DFT results

Cd2GeSiAs4 [I-4, tetragonal] was studied in PET-MAD-S 1.6 (machine-learned potential), where its bulk modulus equals 62 GPa.